Simulation summary

With r2SCAN+rVV10, we obtain for SnBiLaS5 [#26] a crystal density of 5.79 g cm⁻³, an energy above the lowest-energy combination of other phases of 34 meV/atom and an energy of cohesion of 4.32 eV per atom.

Calculations on FeW6Ti [#166] with r2SCAN yield a crystal density of 16.27 g cm⁻³, an energy above the lowest-energy combination of other phases of 108 meV/atom, an energy of cohesion of 7.12 eV per atom and a DOS(EF) of 0.46 per eV per atom.

With r2SCAN, we obtain for Mg4In2O8 [#8] a calculated min. direct gap of 1.91 eV.

With r2SCAN, we obtain for Ir2Fe7 [#164] a calculated VBM–CBM gap of 0.00 eV.

With r2SCAN+rVV10, we obtain for Si3S4 [#65] a magnetic moment of 0.00 μB/atom.

Calculations on Ni2MnFeH2Te2O12 [P21] with r2SCAN+U yield a formation energy of -1.34 eV per atom.

With r2SCAN, we obtain for ordered Sc0.8Al0.2N [#87] a formation energy of -1.95 eV per atom.

Calculations on BeSiN2 [#26] with r2SCAN yield a bulk elastic modulus of 243 GPa.

With r2SCAN, we obtain for Li2PdS2 [Immm] a formation energy of -1.00 eV per atom.

With HSE06, we obtain for SrCoN [Cmcm] a calculated VBM–CBM gap of 0.94 eV.

Calculations on FeCu3O3 [#29] with r2SCAN+U yield a volume per atom of 13.7 Å3/atom.

Calculations on Ti2BC [#12] with r2SCAN yield a formation energy of -0.96 eV per atom.

With r2SCAN, we obtain for W3Ge2 [#11] (NM calculation) a crystal density of 12.53 g cm⁻³, an energy of cohesion of 6.17 eV per atom and a DOS(EF) of 0.328 per eV per atom.

Calculations on LiK3SiO4 [#14] with r2SCAN yield a G of 19.8 GPa and a modulus of elasticity in tension of 51 GPa.

With r2SCAN+U, we obtain for WNiO4 [#109] a crystal density of 7.82 g cm⁻³ and an energy above the lowest-energy combination of other phases of 64 meV/atom.

Calculations on Hf2GeO2 [R-3m] with r2SCAN yield a volume per atom of 14.6 Å3/atom.

Calculations on PtW [#51] with r2SCAN yield a crystal density of 20.63 g cm⁻³, an energy above the lowest-energy combination of other phases of 18 meV/atom, an energy of cohesion of 7.07 eV per atom and a DOS(EF) of 0.60 per eV per atom.

With r2SCANh, we obtain for 2H-NbLiS2 a ΔE_hydrolysis (to H2S) of -0.28 eV per H₂O.

Calculations on CsRaAs [F-43m] with r2SCAN yield a bulk elastic modulus of 19 GPa.

With r2SCAN, we obtain for Cd2Cr2C [#164] a frequency of the softest optical mode at the Brillouin-zone center of 57 cm^-1 and a maximum zone-center phonon frequency without the nonanalytic correction of 697 cm^-1.

Calculations on the (010) surface of MoMn2C [Cmcm] (no spin) with PBEsol yield a specific surface energy of 2.87 J m-2.

With r2SCAN+rVV10, we obtain for tetragonal InTlSe2 a calculated min. direct gap of 0.92 eV. When it is measured, the smallest direct gap is 1.36 eV (TlSe type, single crystal, forbidden direct transition fit, optical absorption).

With r2SCAN, we obtain for Ni3FeAs8 [#10] a G of 78 GPa and a modulus of elasticity in tension of 192 GPa.

Calculations on AlLiGe2As4 [#82] with r2SCAN+rVV10 yield a crystal density of 4.42 g cm⁻³, an energy above the lowest-energy combination of other phases of 29 meV/atom and an energy of cohesion of 3.51 eV per atom.